Computed values

TiSi (Pnma), Zn dissolved, rich limits set by the pure elements or spontaneous vacancies, ignoring other compounds | PBEsol on r2SCAN geometries (remark: not checked against measurements) | Ti-rich equilibrium activation enthalpy of interstitial diffusion, with its most stable site as the zero of energy: 6.17 eV | Si-rich equilibrium activation enthalpy of interstitial diffusion, with its most stable site as the zero of energy: 4.46 eV
NbSi2 (P6_222), Co dissolved, rich limits set by the pure elements or spontaneous vacancies, ignoring other compounds | PBEsol on r2SCAN geometries (remark: not checked against measurements) | Nb-rich equilibrium activation enthalpy of interstitial diffusion, with its most stable site as the zero of energy: 2.84 eV | Si-rich equilibrium activation enthalpy of interstitial diffusion, with its most stable site as the zero of energy: 3.39 eV
Ta (P4_2/mnm), Cr dissolved | RPBE on r2SCAN geometries (remark: the same calculation in r2SCAN missed its lab check) | equilibrium interstitial diffusion activation energy Q, measured from its lowest-energy site: 3.52 eV
Mo3Si (Pm-3n), Zn dissolved, rich limits set by the pure elements or spontaneous vacancies, ignoring other compounds | optB86b-vdW on r2SCAN geometries (remark: not checked against measurements) | Mo-rich equilibrium activation enthalpy of interstitial diffusion, with its most stable site as the zero of energy: 7.01 eV | Si-rich equilibrium activation enthalpy of interstitial diffusion, with its most stable site as the zero of energy: 5.79 eV
RhSi (Pnma), Co dissolved, rich limits set by the pure elements or spontaneous vacancies, ignoring other compounds | RPBE on r2SCAN geometries (remark: not checked against measurements) | Rh-rich equilibrium activation enthalpy of interstitial diffusion, with its most stable site as the zero of energy: 2.37 eV | Si-rich equilibrium activation enthalpy of interstitial diffusion, with its most stable site as the zero of energy: 3.95 eV
Ta4N5 (I4/m), Ir dissolved, rich limits set by the pure elements or spontaneous vacancies, ignoring other compounds | DFT (r2SCAN) (remark: not checked against measurements) | Ta-rich equilibrium activation enthalpy of interstitial diffusion, with its most stable site as the zero of energy: 6.79 eV | N-rich equilibrium activation enthalpy of interstitial diffusion, with its most stable site as the zero of energy: 5.28 eV
Ni2Si (Pnma), Na dissolved, rich limits set by the pure elements or spontaneous vacancies, ignoring other compounds | optB86b-vdW on r2SCAN geometries (remark: not checked against measurements; the whole cell distorts, so it may depend on the cell's size; this route is in doubt) | Ni-rich equilibrium activation enthalpy of interstitial diffusion, with its most stable site as the zero of energy: 5.01 eV | Si-rich equilibrium activation enthalpy of interstitial diffusion, with its most stable site as the zero of energy: 4.55 eV
Nb2N (P-31m), Cr dissolved, rich limits set by the pure elements or spontaneous vacancies, ignoring other compounds | RPBE on r2SCAN geometries (remark: not checked against measurements) | Nb-rich equilibrium activation enthalpy of interstitial diffusion, with its most stable site as the zero of energy: 4.63 eV | N-rich equilibrium activation enthalpy of interstitial diffusion, with its most stable site as the zero of energy: 5.85 eV
TaSi2 (P6_222), Re dissolved, rich limits set by the pure elements or spontaneous vacancies, ignoring other compounds | PBEsol on r2SCAN geometries (remark: not checked against measurements) | Ta-rich equilibrium activation enthalpy of interstitial diffusion, with its most stable site as the zero of energy: 5.24 eV | Si-rich equilibrium activation enthalpy of interstitial diffusion, with its most stable site as the zero of energy: 6.98 eV
Nb4N3 (I4/mmm), Ni dissolved, rich limits set by the pure elements or spontaneous vacancies, ignoring other compounds | DFT (r2SCAN) (remark: not checked against measurements; this route is in doubt) | Nb-rich equilibrium activation enthalpy of interstitial diffusion, with its most stable site as the zero of energy: 3.54 eV | N-rich equilibrium activation enthalpy of interstitial diffusion, with its most stable site as the zero of energy: 4.97 eV
MoC (P-6m2), Ir dissolved, rich limits set by the pure elements or spontaneous vacancies, ignoring other compounds | PBEsol on r2SCAN geometries (remark: not checked against measurements) | Mo-rich equilibrium activation enthalpy of interstitial diffusion, with its most stable site as the zero of energy: 9.36 eV | C-rich equilibrium activation enthalpy of interstitial diffusion, with its most stable site as the zero of energy: 9.81 eV
TaC (Fm-3m), Re dissolved, rich limits set by the pure elements or spontaneous vacancies, ignoring other compounds | RPBE on r2SCAN geometries (remark: not checked against measurements) | Ta-rich equilibrium activation enthalpy of interstitial diffusion, with its most stable site as the zero of energy: 9.30 eV | C-rich equilibrium activation enthalpy of interstitial diffusion, with its most stable site as the zero of energy: 9.71 eV